LAK on r2SCAN geometries run on InGaZnO4 quenched into the amorphous state at 270 K ps⁻¹, Zn atom (bonded to 4 O at 1.90 to 2.00 Å), defect-free, melt-quenched sample 1 (remark: such values missed their lab check; a learned potential made the glass) finished: ⁶⁷Zn quadrupole coupling C_Q (eQV_zz/h) = -21.6 MHz